Calculated properties

We ran r2SCAN+rVV10 on a Pca2_1 Hf0.5Zr0.5O2(111) ferroelectric capacitor with Si-terminated CoSi2(111) electrodes under short-circuit boundary conditions (6 cation planes thick, ordered alloy, fluorite-type CoSi2 strained to fit the film, abrupt single-domain model, polarization counted from cubic fluorite, at the interface that the polarization points away from) (remark: not checked against measurements) and found that its areal density of contacts from the film's O to the electrode's Si is 6.6 per nm², its shortest length of contacts from the film's O to the electrode's Si is 1.69 Å, its mean length of contacts from the film's O to the electrode's Si is 1.75 Å, its areal density of contacts from the film's Hf to the electrode's Si is 11.0 per nm², its shortest length of contacts from the film's Hf to the electrode's Si is 3.08 Å and its mean length of contacts from the film's Hf to the electrode's Si is 3.25 Å. When a shorted capacitor of polar (Pca21) HfO2 (111) between Si-ended CoSi2(111) electrodes (6 cation planes thick, fluorite-type CoSi2 strained to fit the film, abrupt single-domain model, polarization counted from cubic fluorite, at the interface that the polarization points away from) is calculated with r2SCAN+rVV10 (remark: not checked against measurements; the electrode is strained by up to 5.3%), the areal density of contacts from the film's O to the electrode's Si is 6.7 per nm², the shortest length of contacts from the film's O to the electrode's Si is 1.69 Å, the mean length of contacts from the film's O to the electrode's Si is 1.75 Å, the areal density of contacts from the film's Hf to the electrode's Si is 20.1 per nm², the shortest length of contacts from the film's Hf to the electrode's Si is 3.08 Å and the mean length of contacts from the film's Hf to the electrode's Si is 3.27 Å.